Calculated properties

Within HSE06-D3(BJ)//r2SCAN+rVV10, the reaction Sn* + 4 F* + 3 SiBr4(g) → Sn vacancy + SnFBr3(g) + 3 SiFBr3(g) at a top Sn atom (originally bonded to 6 F) on SnF₄ surface with (001) orientation (simulation cell with a 1.65 nm² cross-section parallel to the surface) (remark: r2SCAN+rVV10 missed its lab check on which materials etch) is found to have an overall reaction energy per atom removed of 0.83 eV.
Within HSE06-D3(BJ)//r2SCAN+rVV10, the reaction Hf* + 4 F* + 2 SiCl4(g) → Hf vacancy + HfF2Cl2(g) + 2 SiFCl3(g) at a top Hf atom (originally bonded to 6 F) on HfF4(-111) (1.78 nm² cell) (remark: r2SCAN+rVV10 missed its lab check on which materials etch) is found to have an overall reaction energy per atom removed of 2.17 eV.
Within r2SCAN+rVV10, the reaction Y* + 3 F* + 2 HCl(g) → YFCl2(g) + 2 HF(g) at the added Y atom (originally bonded to 6 F) on YF₃(010) carrying one additional YF₃ formula unit (simulation cell with a 1.66 nm² cross-section parallel to the surface) (remark: this method missed its lab check on which materials etch) is found to have an overall reaction energy per atom removed of 3.53 eV.
The etch reaction AlF3(s) + 3 Hdmae(g) → Al(dmae)3(g) + 3 HF(g) (dmae = 2-dimethylaminoethoxide) of AlF₃ in its bulk form (R-3c) was studied in rev-vdW-DF2//r2SCAN+rVV10 (remark: only r2SCAN+rVV10 has a lab check's verdict), where its overall reaction energy per atom removed equals 2.74 eV.
The reaction Cu* + I* + CH4(g) → Cu vacancy + Cu(CH3)(g) + HI(g) at a top Cu atom (originally bonded to 3 I) on CuI surface with (110) orientation (simulation cell with a 1.52 nm² cross-section parallel to the surface) was studied in RPBE//r2SCAN+rVV10 (remark: r2SCAN+rVV10 missed its lab check on which materials etch; includes a rearrangement of the surface; the vacancy's form may be peculiar to r2SCAN+rVV10), where its overall reaction energy per atom removed equals 3.48 eV.
Within ωB97M-V//r2SCAN+rVV10, the reaction Zr* + 4 F* + 3 Hdmae(g) → Zr vacancy + ZrF(dmae)3(g) + 3 HF(g) (dmae = 2-dimethylaminoethoxide) at a top Zr atom (originally bonded to 6 F; already out on the surface, 6.4 Å from its lattice site) on fluorinated monoclinic ZrO2(-111), with 18.0 F per nm² (in a rebuilt form of the surface, 1.33 nm² cell) (remark: r2SCAN+rVV10 missed its lab check on which materials etch; the surface has many rebuilt forms, and lower ones may exist; the surface is metastable, as it has a lower form) is found to have an overall reaction energy per atom removed of 2.46 eV.
The reaction Al* + 3 F* + Hacnac(g) → Al vacancy + AlF2(acnac)(g) + HF(g) (acnac = 4-iminopent-2-en-2-olate) at a top Al atom (originally bonded to 3 F and 3 O) on fluorinated α-Al₂O₃ (0001) surface with an F coverage of 10.2 nm⁻² (surface: rebuilt, cell area: 1.37 nm²) was studied in ωB97M-V//r2SCAN+rVV10 (remark: r2SCAN+rVV10 missed its lab check on which materials etch; the surface has many rebuilt forms, and lower ones may exist), where its overall reaction energy per atom removed equals 3.58 eV.
Within r2SCAN+rVV10, the reaction In* + 3 F* + 2 Hacnac(g) → In vacancy + InF(acnac)2(g) + 2 HF(g) (acnac = 4-iminopent-2-en-2-olate) at a top In atom (originally bonded to 6 F) on InF₃ surface with (011̄2) orientation (simulation cell with a 1.17 nm² cross-section parallel to the surface) (remark: this method missed its lab check on which materials etch) is found to have an overall reaction energy per atom removed of 3.78 eV.
The reaction Ga* + 3 F* + 2 iPrOH(g) → Ga vacancy + GaF(OiPr)2(g) + 2 HF(g) at a top Ga atom (originally bonded to 5 F) on fivefold-coordinated site on GaF₃(011̄2) (simulation cell with a 2.01 nm² cross-section parallel to the surface) was studied in HSE06-D3(BJ)//r2SCAN+rVV10 (remark: r2SCAN+rVV10 missed its lab check on which materials etch), where its overall reaction energy per atom removed equals 4.59 eV.
Within rev-vdW-DF2//r2SCAN+rVV10, the reaction Zr* + 4 F* + 2 SiI4(g) → Zr vacancy + ZrF2I2(g) + 2 SiFI3(g) at a top Zr atom (originally bonded to 6 F) on β-ZrF₄(1̄11) surface (simulation cell with a 1.80 nm² cross-section parallel to the surface) (remark: r2SCAN+rVV10 missed its lab check on which materials etch) is found to have an overall reaction energy per atom removed of 1.74 eV.
The reaction Zn* + 2 F* + 2 Al(CH3)3(g) → Zn vacancy + Zn(CH3)2(g) + 2 AlF(CH3)2(g) at a top Zn atom (originally bonded to 5 F) on ZnF₂ surface with (101) orientation (simulation cell with a 1.32 nm² cross-section parallel to the surface) was studied in ωB97M-V//r2SCAN+rVV10 (remark: r2SCAN+rVV10 missed its lab check on which materials etch), where its overall reaction energy per atom removed equals 1.07 eV.
The reaction Y* + 3 F* + 3 CH3OH(g) → Y vacancy + Y(OCH3)3(g) + 3 HF(g) at a top Y atom (originally bonded to 3 O and 3 F) on F-terminated bixbyite Y₂O₃(111) (3.1 F nm⁻²) (simulation cell with a 1.94 nm² cross-section parallel to the surface) was studied in RPBE//r2SCAN+rVV10 (remark: r2SCAN+rVV10 missed its lab check on which materials etch), where its overall reaction energy per atom removed equals 7.96 eV.
The etch reaction NiF2(s) + 2 HI(g) → NiI2(g) + 2 HF(g) of NiF₂ in its bulk form (P42/mnm) was studied in r2SCAN+rVV10, where its overall reaction energy per atom removed equals 1.89 eV.
The etch reaction BaF2(s) + 2 pyridine(g) → BaF2(py)2(g) (py = pyridine) of bulk BaF2 (Fm-3m) was studied in RPBE//r2SCAN+rVV10 (remark: only r2SCAN+rVV10 has a lab check's verdict), where its overall reaction energy per atom removed equals 2.08 eV.
Within ωB97M-V//r2SCAN+rVV10, the reaction Hf* + 4 F* + 2 SiH4(g) → Hf vacancy + HfH2F2(g) + 2 SiH3F(g) at a top Hf atom (originally bonded to 6 F) on amorphous HfOF2 (1.39 nm² cell) (remark: r2SCAN+rVV10 missed its lab check on which materials etch; one site of one small amorphous model) is found to have an overall reaction energy per atom removed of 5.05 eV.
Within rev-vdW-DF2//r2SCAN+rVV10, the etch reaction LaCl3(s) + 3 HCOOH(g) → La(HCOO)3(g) + 3 HCl(g) of LaCl₃ in its bulk form (P63/m) (remark: only r2SCAN+rVV10 has a lab check's verdict) is found to have an overall reaction energy per atom removed of 2.80 eV.
The etch reaction Ni(s) + 2 HCl(g) + 2 CO(g) → NiCl2(CO)2(g) + H2(g) of Ni (bulk) (Fm-3m) was studied in r2SCAN+rVV10 (remark: not checked against measurements), where its overall reaction energy per atom removed equals -0.95 eV.